Simulation summary

Tricarbonyl(trimethylenemethane)ruthenium adsorbed on a full inhibitor layer of iodoethane (bound by EtI → C2H4* + I* + ½ H2; 2.5 per nm²) on clean Ru(0001) surface (simulation cell cross-section 1.57 nm²) was studied in r2SCAN+rVV10 (remark: not checked against measurements), where its molecular adsorption energy, E(surface + molecule) − E(surface) − E(molecule) equals -0.68 eV.
TiCl4 adsorbed on a full inhibitor layer of acetic acid (bound by AcOH + NH2* → C2H3O2* + NH3; 4.3 per nm²) on amorphous Si3N4 with 4.3 NH2 and 4.3 NH per nm² (1.16 nm² cell) was studied in HSE06-D3(BJ)//r2SCAN+rVV10 (remark: not checked against measurements; one patch of a glass that a learned potential made; the slab has a lower form), where its molecular adsorption energy, E(surface + molecule) − E(surface) − E(molecule) equals -1.15 eV.
Tricarbonyl(2,3-dimethylbutadiene)ruthenium adsorbed on a full inhibitor layer of acetic acid (bound by AcOH + OH* → C2H3O2* + H2O; 3.4 per nm²), less one molecule per cell, on a-SiO<sub>2</sub> (4.1 OH/nm²) (simulation cell cross-section 1.45 nm²) was studied in rev-vdW-DF2//r2SCAN+rVV10 (remark: not checked against measurements; one patch of a glass that a learned potential made; the slab has a lower form), where its molecular adsorption energy, E(surface + molecule) − E(surface) − E(molecule) equals -0.65 eV.
Trimethylamine adsorbed on clean W(110) surface (simulation cell cross-section 1.13 nm²) was studied in rev-vdW-DF2//r2SCAN+rVV10 (remark: this method missed its lab check on desorption), where its molecular adsorption energy, E(surface + molecule) − E(surface) − E(molecule) equals -1.23 eV.
Within HSE06-D3(BJ)//r2SCAN+rVV10, methylsilane adsorbed on a-HfO<sub>2</sub> (6.7 OH/nm²) (simulation cell cross-section 1.19 nm²) (remark: not checked against measurements; one patch of a glass that a learned potential made) is found to have a molecular adsorption energy, E(surface + molecule) − E(surface) − E(molecule) of -0.73 eV.